Calculated properties

compound, case, method, remark, thermochemical threshold energy at 0 K [eV]
the gas-phase dissociative ionization e⁻ + SbH2Et → SbH2 + C2H5⁺ + 2 e⁻, -, PBE0-D3(BJ)//ωB97X-D3(BJ), not checked against measurements, 10.37
gas-phase negative ion formation via e⁻ + MoF4Cl2 → MoF4Cl + Cl⁻, -, r²SCAN-D4//ωB97X-D3(BJ), not checked against measurements, -1.29
Mo(CO)⁺ + Br + 2e⁻ channel in electron ionization of gaseous MoBr(CO), -, ωB97M-V//ωB97X-D3(BJ), not checked against measurements, 10.36
gas-phase dissociative ionization e⁻ + Si(iBu)F3 → Si(iBu)F2⁺ + F + 2 e⁻, -, ωB97M-V//ωB97X-D3(BJ), not checked against measurements, 13.97
gas-phase dissociative ionization e⁻ + InCl2(OSiMe3) → InCl2⁺ + OSiMe3 + 2 e⁻, -, ωB97M-V//ωB97X-D3(BJ), not checked against measurements, 11.79
CF2CN⁺ + H + 2e⁻ channel in electron ionization of gaseous CHF2CN, parent molecule: difluoroacetonitrile, ωB97M-V//ωB97X-D3(BJ), -, 13.50
the gas-phase dissociative electron attachment e⁻ + MoCpH(CO)3 → MoCpH(CO)2⁻ + CO, -, ωB97M-V//ωB97X-D3(BJ), not checked against measurements, 0.28
the gas-phase dissociative electron attachment e⁻ + pyrazole → C3H3N2 (SMILES C1=C[N]N=C1) + H⁻, -, r²SCAN-D4//ωB97X-D3(BJ), not checked against measurements, 3.88
gas-phase dissociative ionization e⁻ + Y(EtCp)3 → Y(EtCp)2⁺ (rearranged) + EtCp + 2 e⁻, -, ωB97M-V//ωB97X-D3(BJ), not checked against measurements, 8.34
gas-phase dissociative electron attachment e⁻ + WOCl4(OMe2) → WOCl4⁻ + Me2O, -, r²SCAN-D4//ωB97X-D3(BJ), not checked against measurements, -2.70
gas-phase dissociative electron attachment e⁻ + Sn(NEtMe)4 → Sn(NEtMe)3⁻ + NEtMe, -, ωB97M-V//ωB97X-D3(BJ), not checked against measurements, 0.14
neutral Cl loss channel in DEA to gaseous SnCl2(OH2) leaving SnCl(OH2)⁻ as a loosely bound complex, -, r²SCAN-D4//ωB97X-D3(BJ), not checked against measurements, 2.79
gas-phase dissociative electron attachment e⁻ + AcOMe → CH3OC(O)CH2⁻ + H, parent molecule: methyl acetate, B2GP-PLYP-D3(BJ)//ωB97X-D3(BJ), not checked against measurements, 2.52
gas-phase negative ion formation via e⁻ + WF4Cl → WF3Cl + F⁻, -, ωB97M-V//ωB97X-D3(BJ), not checked against measurements; a ground state's spin is unsure, 1.45
gas-phase dissociative electron attachment e⁻ + SnMe3(OCH2CF3) → SnMe2(OCH2CF3)⁻ + CH3, -, B2GP-PLYP-D3(BJ)//ωB97X-D3(BJ), not checked against measurements, 0.60
CO⁺ + FeF2(CO)2 + 2e⁻ fragmentation channel of gas-phase FeF2(CO)3 under electron impact, -, r²SCAN-D4//ωB97X-D3(BJ), not checked against measurements, 14.05
electron-impact ion-pair formation from gas-phase OsS3 giving OsS2⁺ and S⁻, -, PBE0-D3(BJ)//ωB97X-D3(BJ), not checked against measurements, 11.45
the gas-phase dissociative ionization e⁻ + AlEt3 → AlEt2⁺ + C2H5 + 2 e⁻, -, PBE0-D3(BJ)//ωB97X-D3(BJ), not checked against measurements, 9.16
the gas-phase dissociative electron attachment e⁻ + Al(NEt2)3 → Al(NEt2)2 + NEt2⁻, -, PBE0-D3(BJ)//ωB97X-D3(BJ), not checked against measurements, 3.16
gas-phase negative ion formation via e⁻ + SeO2Br → SeO2 + Br⁻, -, CCSD(T)//ωB97X-D3(BJ), not checked against measurements, -3.24
gas-phase dissociative ionization e⁻ + InHEt2 → InEt2 + H⁺ + 2 e⁻, -, PBE0-D3(BJ)//ωB97X-D3(BJ), not checked against measurements, 16.48
gas-phase negative ion formation via e⁻ + TiCl(NH2) → Ti(NH2) + Cl⁻, -, r²SCAN-D4//ωB97X-D3(BJ), not checked against measurements, 1.52
gas-phase dissociative electron attachment e⁻ + EtC≡CEt → CH3CH2CCCH2CH2⁻ + H, parent molecule: 3-hexyne, B2GP-PLYP-D3(BJ)//ωB97X-D3(BJ), not checked against measurements, 4.16
SH⁺ + SnH3 + 2e⁻ fragmentation channel of gas-phase SnH3(SH) under electron impact, -, ωB97M-V//ωB97X-D3(BJ), not checked against measurements, 13.48